First-principles data

| Compound | Symmetry | Functional | Result |
|---|---|---|---|
| InF (indium(I) fluoride) | Pnma | r2SCAN+rVV10 | partial DOS of In 5s states at E_F per eV and In atom 0.029; partial DOS of In 5p states at E_F per eV and In atom 0.096; partial DOS of F 2p states at E_F per eV and F atom 0.012 |
| CuNi2Mn | P4/mmm | r²SCAN | ħω_p (intraband, unscreened) 5.63 eV; minimum unscreened ħω_p over polarizations 5.43 eV; energy of the lowest-lying plasmon 13.25 eV; plasmonic FOM (−Re ε/Im ε) at 633 nm 0.17; solar absorptance of an opaque sample 40 %; daylight transmission at 10 nm thickness 27 % |
| VCs2Cl4 | I4/mmm | r2SCAN+U+rVV10 shifted to the HSE06 gap | direct absorption onset at α = 1 μm⁻¹ 5.44 eV; computed absorption onset energy minus bandgap 1.38 eV; direct absorption onset at α = 10 μm⁻¹ 5.63 eV; direct optical absorption coefficient α at λ = 589 nm 0.00 per μm; ideal solar cell efficiency for a 0.5 μm thick absorber with direct absorption only 0.0 % |
| NbMo2Fe9 | R-3m | r²SCAN | cell volume per atom 13.1 Å³ per atom |